{"formula": "Mg2Hg8SeS9", "sg": "P-4", "xc": "an optimally tuned hybrid (PBE-based)", "tuned fraction of short-range exact exchange [%]": 26.7, "mean-square spread of the Wannier orbital chosen for optimal tuning [Å²]": 2.27}